{"formula": "strontium aluminum niobate (Sr2AlNbO6)", "sg": "Fm-3m", "case": "Fe replacing Al (Fe_Al), 1/4 substitution", "xc": "r2SCAN", "lattice parameter a [Å]": 7.831, "average distance from the dopant site to its 6 nearest neighbors [Å]": 1.969, "lattice volume change on a per-atom basis [%]": 1.673}
{"formula": "ordered Zr0.5Ti0.5TaSi4", "sg": "Amm2", "xc": "r2SCAN", "lattice parameter a [Å]": 7.191, "b lattice parameter [Å]": 3.580, "unit-cell edge length c [Å]": 14.11}
{"formula": "gurimite (barium orthovanadate)", "case": "Ru replacing vanadium (Ru_V), 1/8 substitution", "xc": "r2SCAN", "lattice parameter a [Å]": 5.797, "unit-cell edge length c [Å]": 21.40, "average distance from the dopant site to its 4 nearest neighbors [Å]": 1.820, "lattice volume change on a per-atom basis [%]": 0.542}
{"formula": "Ti3TaMn2", "sg": "P4/mmm", "xc": "r2SCAN", "lattice parameter a [Å]": 2.983, "unit-cell edge length c [Å]": 9.816, "density [g/cm^3]": 8.260, "average nearest-neighbour interatomic distance [Å]": 2.596, "closest atom–atom distance [Å]": 2.514}
{"formula": "Hf3Ta2S5Se5", "sg": "P3m1", "case": "As replacing S (As_S) (site 1 of 5), 1/15 substitution", "xc": "r2SCAN+D3(BJ)", "lattice parameter a [Å]": 3.591, "unit-cell edge length c [Å]": 30.29, "average distance from the dopant site to its 3 nearest neighbors [Å]": 2.560, "lattice volume change on a per-atom basis [%]": 0.334}
{"formula": "Sr3Zn3Ga", "sg": "P-1", "case": "Cu replacing Zn (Cu_Zn) (next to 2 Zn), 1/12 substitution", "xc": "r2SCAN", "lattice parameter a [Å]": 4.662, "b lattice parameter [Å]": 6.079, "unit-cell edge length c [Å]": 14.96, "average distance from the dopant site to its 2 nearest neighbors [Å]": 2.546, "lattice volume change on a per-atom basis [%]": -0.704}
{"formula": "ordered LaGa0.75Al0.25", "sg": "Pmm2", "xc": "r2SCAN", "lattice parameter a [Å]": 4.265, "b lattice parameter [Å]": 4.630, "unit-cell edge length c [Å]": 11.51, "density [g/cm^3]": 5.786, "average nearest-neighbour interatomic distance [Å]": 2.940, "mean bond length at the Al site for 2-fold coordination [Å]": 2.620}
{"formula": "ScPt2Ag", "sg": "I4/mmm", "case": "Ta replacing Sc (Ta_Sc), 1/8 substitution", "xc": "r2SCAN", "lattice parameter a [Å]": 4.109, "unit-cell edge length c [Å]": 7.768, "average distance from the dopant site to its 12 nearest neighbors [Å]": 2.827, "lattice volume change on a per-atom basis [%]": -0.483}